NbNaRb2OF5 (space group I4mm), neutral missing fluorine atom (4-fold site), 30-atom cell by DFT-r2SCAN => mean radial displacement of the defect's first coordination shell (positive outward) 0.025 Å, greatest distance moved by any host atom 0.423 Å
Al2B5N7 (space group Cm), neutral missing nitrogen atom (site 4 of 4), 42-atom cell by rVV10 => mean radial displacement of the defect's first coordination shell (positive outward) 0.030 Å, greatest distance moved by any host atom 0.071 Å
Zr8C4O3 (space group C2/m), neutral missing zirconium atom (next to 3 C and 2 O), 30-atom cell by DFT-r2SCAN => mean radial displacement of the defect's first coordination shell (positive outward) 0.080 Å, greatest distance moved by any host atom 0.091 Å
CrMo3 (space group Pm-3n), neutral missing chromium atom, 32-atom cell by DFT-r2SCAN => mean radial displacement of the defect's first coordination shell (positive outward) -0.009 Å, greatest distance moved by any host atom 0.016 Å